DFT results

Formula; Space group; System; Functional; Remark; Result; experiment
Zr2Ni3Si4; P-3m1; -; MACE-MPA-0 (machine-learned potential); -; "shear modulus (Hill average) 39.53 GPa; Young's modulus (Hill average) 107.3 GPa; elastic constant C11 172.6 GPa; elastic constant C12 97.83 GPa; elastic constant C13 94.70 GPa; elastic constant C33 212.0 GPa"; -
TaWO5; C2/c; -; vdW-DF-cx; doubtful: it includes the strain energy of another functional's geometry; formation energy -2.53 eV/atom; -
Ba3PbS4; P4/mmm; -; PBEsol; -; formation energy -1.73 eV/atom; -
Mn2FeAs; F-43m; +1% [111] uniaxial strain, lateral dimensions fixed; PBEsol+DMFT; -; "largest lasting moment of a d shell in the paramagnet 2.811 μB; largest instantaneous moment of a d shell 3.107 μB"; -
CSe2; P42/mnm; under +1.5% shear between [110] and [001]; rVV10; -; "energy relative to the unstrained cell 0.066 meV/atom; shear stress 0.048 GPa"; -
LiZr3O6; Cm; -; r2SCAN; -; volume 12.6 Å³/atom; -
Ga8P7Sb; I-42m; -; r2SCAN; -; electron effective mass 0.35 m_e; -
Fe3Pt; P4/mmm; -; HSE06; -; magnetic moment 2.44 μB/atom; Fe3Pt (Cu3Au type, Pm-3m): saturation moment per atom 2.24 μB (0 K, ordered state)
CuGaSeS; P-4; -; PET-MAD-S 1.6 (machine-learned potential); -; "shear modulus (Hill average) 31.26 GPa; Young's modulus (Hill average) 81.70 GPa; elastic constant C11 95.58 GPa; elastic constant C12 57.88 GPa; elastic constant C13 57.90 GPa; elastic constant C33 95.83 GPa"; -
Mo3Al4; I4/mmm; -; HSE06; -; density of states within about 0.2 eV of the Fermi level 0.414 states/eV per atom; -
CaMg; Pm-3m; -; v2-sregTM; -; "density of states within about 0.2 eV of the Fermi level 0.903 states/eV per atom; mean Fermi velocity 5.659 10⁵ m/s"; -
dolomite-type MgCdC2O6; R-3; -; HSE06; -; calculated smallest direct gap 6.465 eV; -
AmOBr; -; atomically thin sheet, +2.25% in-plane biaxial strain; r2SCAN; doubtful; calculated band gap 0.00 eV; -
Ag3CuRu2; Amm2; -; PBEsol; -; "density of states within about 0.2 eV of the Fermi level 1.172 states/eV per atom; spin polarisation near the Fermi level -16.34 %; largest spin moment on one atom 0.308 μB"; -
Mo6SnPb; Pm-3; under biaxial strain of +0.75% in the (001) plane; PET-OMAD-S (machine-learned potential); -; volume 16.7 Å³/atom; -
SbTaO4; Cmc21; -; SevenNet-l3i5 (machine-learned potential); "doubtful; without LO-TO splitting"; highest zone-center phonon 923 cm-1; -